Simulation summary

AlNiY [#189] / DFT (LDA) (remark: doubtful: it includes the strain energy of another functional's geometry) / E_f: -0.62 eV atom⁻¹
anatase titanium dioxide / GW (G0W0 from PBEsol) / calculated VBM–CBM gap: 3.62 eV [measured: band gap = 3.2 eV (anatase)]
AlB₂N₃ [#36], 16 GPa / DFT-r2SCAN / me*: 0.83 m_0
Hg5S3Se2 [R3m] / Stillinger-Weber (force field) / GH: 21.82 GPa / Young's modulus (Voigt–Reuss–Hill average): 58.50 GPa / C11: 92.29 GPa / C12: 48.20 GPa / C13: 43.41 GPa / C33: 96.13 GPa
Sc2PbTiO6 [P4/mmm] / DFT-PBE / me*: 1.40 m_0
ZrHf₃O₈ [#121], -3% strain along [001], no Poisson relaxation / DFT-PBEsol / elastic strain energy: 11.92 meV atom⁻¹ / axial stress under uniaxial loading (tensile positive): -11.90 GPa
Ni₃O₂ [#166] / DFT (LDA) / near-Fermi-level density of states (DOS, window half-width ≈ 0.2 eV): 0.782 states/eV per atom
NbHfO₄ [#115] / DFT-PBE / near-Fermi-level density of states (DOS, window half-width ≈ 0.2 eV): 0.649 states/eV per atom
ZnCdS₂ [#160] / DFT-PBE / atomic volume: 23.1 Å³/atom
TiHf₂CN₂ [#164] / DFT-r2SCAN / density ρ: 11.00 g/cm^3 / average nearest-neighbor distance ⟨dNN⟩: 2.225 Å / length of lattice vector a: 3.174 Å / c lattice constant: 7.697 Å / average Ti-site bond length (6 nearest neighbors): 2.189 Å
spinel V₂CuS₄, biaxial ε∥ = -1%, (110) plane / DFT-PBEsol / spin polarisation in the vicinity of the Fermi level: 58.15 % / highest spin magnetic moment among all atomic sites: 1.348 μB / elastic strain energy: 0.429 meV atom⁻¹ / average in-plane stress (tensile positive): -0.539 GPa
AlGaSrTe₄ [#23] / DFT-PBE / mh* (harmonic average over directions): 0.292 m_0
Al₂GaInN₄ [#111], biaxially strained by +1% in the (001) plane, cell otherwise fixed / DFT-PBEsol / lowest Γ-point phonon frequency excluding acoustic modes (imaginary reported as negative): 152.4 cm-1 / direction-averaged optical dielectric constant: 5.813
HfW₂ZrSi₄ [#25], 4 GPa / LAK / near-Fermi-level density of states (DOS, window half-width ≈ 0.2 eV): 0.341 states/eV per atom
Li5AsO [F-43m] / DFT-PBE / me*: 0.08 m_0
Zr₇Ba₂O₁₆ [#148] / MACE-MPA-0 (machine-learned potential) / E_f: -3.44 eV atom⁻¹